DFT results

When a platinum dopant on a calcium site in pyrochlore Ta2Ca2O7 (site fraction 1/8) is calculated with GGA-PBEsol, the net magnetic moment of the simulation cell (spin only) is 1.998 Bohr magnetons and the max. atomic spin moment ms is 1.223 Bohr magnetons.

We ran GGA-PBEsol on YAgSTe [P21] and found that its heat of formation is -1.12 eV atom⁻¹.